Within HSEsol+SOC, trigonal PbGeSi (space group P-3m1, no. 164) is found to have a calculated energy band gap of 0.0 eV.